Q: What does r2SCAN on HSE06 geometries give for a $\mathrm{Mg_{Si}}$-$\mathrm{V_{C}}$ pair in 4H-carborundum (4H polytype, charge +1, spin 1/2, on the hexagonal site of Si and the quasi-cubic site of C, about C1 symmetry, nucleus: C with 3 Si at 1.82 to 1.84 Å and 1 Mg at 2.09 Å, 3.39 Å from the atom with the most spin) (remark: in a test radical the isotropic part was over 25% off the all-electron value)?
A: The ¹³C isotropic hyperfine parameter a$_{iso}$ is 13.6 MHz and the dipolar ¹³C hyperfine coupling constant T (A∥ = a$_{iso}$ + 2T) is 7.09 MHz.

Task: estimate the r2SCAN on HSE06 geometries result for $\mathrm{C_{i}}$ in carbon (space group Fd-3m, cubic) (charge -1, spin 1/2, about C2v symmetry, nucleus: C with 4 C at 1.52 to 1.55 Å, 2.45 Å from the atom with the most spin, mean of 2 alike) (remark: in a test radical the isotropic part was over 25% off the all-electron value).
Answer: ¹³C isotropic hyperfine parameter a$_{iso}$ 15.9 MHz and dipolar ¹³C hyperfine coupling constant T (A∥ = a$_{iso}$ + 2T) 1.24 MHz